Calculated properties

Q: What does GGA-PBEsol give for Y4Ga2O in P2_1/m?
A: The average DOS within approximately ±0.4 eV of the Fermi level is 0.628 states/eV per atom.

Task: estimate the BEEF-vdW result for RbWBr6 in R-3m (remark: doubtful: a missing or small moment may come from starting with too little spin, or none).
Answer: average DOS within approximately ±0.4 eV of the Fermi level 0.926 states/eV per atom

Q: What does r²SCAN give for Mg4ScZn5 in P4/mmm (remark: doubtful)?
A: The average DOS within approximately ±0.4 eV of the Fermi level is 0.371 states/eV per atom.

Task: estimate the r²SCAN result for Ag substituting for Rh (next to 8 Cu and 4 Rh) in Rh3Cu4 in I4/mmm (16.7% Ag).
Answer: average DOS within approximately ±0.4 eV of the Fermi level 0.736 states/eV per atom

Task: estimate the GGA-PBEsol result for Hf on the Y site in YNi2Zn3 in P6/mmm (substituted fraction x = 1/6).
Answer: average DOS within approximately ±0.4 eV of the Fermi level 0.596 states/eV per atom

Q: What does HISS give for Sc5Rh6Ga in Immm?
A: The average DOS within approximately ±0.4 eV of the Fermi level is 0.185 states/eV per atom.

Task: estimate the MS1 result for Ga on the Ti site in AlB2-type TiB2 in P6/mmm (substituted fraction x = 1/8).
Answer: average DOS within approximately ±0.4 eV of the Fermi level 0.138 states/eV per atom

Task: estimate the r²SCAN result for Ga substituting for Hg in BaHg2 in Imma (1 in 16).
Answer: average DOS within approximately ±0.4 eV of the Fermi level 0.691 states/eV per atom